Simulation summary

We ran DFT-HSE06 on K$_2$N$_2$O$_5$ (P1, triclinic) and found that its lattice constant a is 4.595 Å and its cell parameter along the b axis is 5.223 Å.

We ran DFT-HSE06 on VGa$_2$PO$_8$ (P$\bar{4}$, tetragonal) and found that its lattice constant a is 5.177 Å, its lattice constant c is 7.775 Å, its mass density is 2.784 g/cm³, its average nearest-neighbor distance is 1.644 Å and its average distance from V to its 4 nearest neighbors is 1.691 Å.